At the DFT-PBEsol level, Ir$_2$CoZn in P4mm, no. 99 shows a lattice constant a of 2.693 Å, a lattice constant c of 7.121 Å, a density of 16.36 g/cm³, a mean distance to the nearest neighbour of 2.572 Å and a shortest distance between two atoms of 2.535 Å. According to DFT-HSE06, the (0001) NiGeO$_3$ surface in R-3, no. 148 (13.6 Å film) has an ionization energy of 6.47 eV. According to DFT-r2SCAN, a neutral missing Pt atom (4-fold site) in Ca$_2$RhPt$_3$Si$_4$ in P-4m2, no. 115 (40-atom cell) has a density of states within about 0.4 eV of the Fermi level of 0.392 states/eV per atom. According to DFT-HSE06, the (110) Heusler ScCu$_2$Ga surface in Fm-3m, no. 225 (8.6 Å film) has a density of states within about 0.2 eV of the Fermi level of 0.377 states/eV per atom. At the DFT-PBEsol level, Cs$_2$SeF$_4$Cl$_2$ in I4/m, no. 87 shows an elastic Debye temperature of 116.7 K. At the DFT-r2SCAN level, the (110) Sc$_2$IrPt surface in P4/mmm, no. 123 (4.5 Å film) shows a mean distance to the nearest neighbour of 2.657 Å, a distance between the film's outermost nuclei of 2.340 Å and a shortest distance between two atoms of 2.638 Å. According to DFT-r2SCAN, N substituting for O (next to 1 Ti and 2 W) in HfWTi2O8 in P-4m2 (12.5% N) has a lattice constant a of 3.871 Å, a lattice constant c of 9.843 Å, a mean distance from the doped site to its 3 nearest neighbours of 1.973 Å and a change in volume per atom of 3.525 %. According to r2SCAN+D3(BJ)+SOC, Cu3BiSe4 in Pmn21 has a density of states within about 0.4 eV of the Fermi level of 0.609 states/eV per atom. At the DFT (LDA) level, the (001) Ba$_2$AuO$_4$ surface in I4/mmm, no. 139 (19.3 Å film) (remark: doubtful: it includes the strain energy of another functional's geometry) shows a surface energy of 0.66 J/m2. According to r2SCAN+D3(BJ), a neutral S vacancy in Hf2Zr2SSe7 in P3m1 (48-atom cell) has a mean outward shift of the defect site's first shell of neighbours of 0.078 Å and a largest shift of a host atom of 0.080 Å. According to DFT-PBEsol, a neutral missing Se atom (site 1 of 3) in a sheet of ZrSnSe$_4$ (36-atom cell) (remark: doubtful) has a work function of 5.20 eV. According to DFT-HSE06, the (11-20) surface of TlCoBiCl6 in P312 (13.4 Å film) has a mean distance to the nearest neighbour of 2.497 Å, a distance between the film's outermost nuclei of 12.77 Å and a shortest distance between two atoms of 2.227 Å. According to DFT-r2SCAN, the (100) CaMnOS surface in Cmc2$_1$, no. 36 (5.6 Å film) (remark: not the ground state) has a surface energy of 0.91 J/m2. According to DFT-r2SCAN, Pd14PtAu18 in C2/m has a density of states within about 0.4 eV of the Fermi level of 0.677 states/eV per atom. According to DFT-PBEsol, Ir substituting for Mn in MnCo2Ge in Fm-3m (12.5% Ir) has a net spin moment of the cell of 38.01 μB and a largest spin moment on one atom of 3.007 μB. At the DFT-r2SCAN level, substitutional Sr on the Ba site in Ba$_2$Zn$_7$In in C222, no. 21 (1 in 6) shows a density of states within about 0.4 eV of the Fermi level of 0.535 states/eV per atom. At the DFT-PBEsol level, Co$_2$Pt$_2$Ni$_3$ in I4/mmm, no. 139 shows an elastic constant C13 of 206.6 GPa, an elastic constant C33 of 282.7 GPa, an elastic constant C44 of 130.9 GPa, a largest spin moment on one atom of 1.793 μB, a Poisson's ratio (Hill average) of 0.325 and a longitudinal speed of sound in a polycrystal of 5.239 km/s. At the DFT-PBEsol level, Ti$_2$CoAl$_3$ in P6$_3$/mmc, no. 194 shows a formation energy of -0.44 eV/atom. At the MACE-MPA-0 (machine-learned potential) level, a neutral H interstitial defect in Hf$_6$Al$_2$N in Fm-3m, no. 225 (36-atom cell, from the pure elements) shows a formation energy of -0.30 eV. At the DFT-PBEsol level, Ta substituting for Hf (site 2 of 2) in Hf2ZrVN4 in R3m (1 in 8) (remark: doubtful: the cells may differ in a second way, such as a distortion that only some of them made, so their differences needn't come from the stated change) shows a lattice constant a of 3.138 Å, a lattice constant c of 30.28 Å, a mean distance from the doped site to its 6 nearest neighbours of 2.230 Å and a change in volume per atom of -0.179 %. At the DFT-PBEsol level, the (11-20) Hf$_2$WTiC$_4$ surface in R3m, no. 160 (4.7 Å film) shows a surface energy of 3.66 J/m2. According to DFT-r2SCAN, the (010) Ba$_3$Au$_3$Ag$_2$ surface in Cmcm, no. 63 (11.6 Å film) has a surface energy of 0.46 J/m2. According to HISS, a (001)-oriented slab of LaPdIn$_2$ (about 11 Å thick, with Sn for the outermost In) has a work function of 4.44 eV. At the DFT-PBEsol level, substitutional Co on the Nb site in NbAu$_2$ in P6/mmm, no. 191 (1 in 9) (remark: doubtful) shows a substitution energy of 2.11 eV.